Calculated properties

Compound; Space group; Case; Theory; V/N [Å3/atom]
LiAgSn2; P-3m1; at 0.5 GPa; PBE; 23